Q: What does rev-vdW-DF2 give for Ni(CH2CHCH2)Cp adsorbed on Ni-terminated δ-Ni2Si(100) (axes b < a < c) precovered with 5.7 CH3 per nm² (lateral cell area: 1.05 nm²)?
A: The d_min(C–Ni), adsorbate C to surface Ni is 2.17 Å, the length of the longest Ni-C bond within the adsorbed species is 2.16 Å and the d_max(C-C) within the adsorbate is 1.46 Å.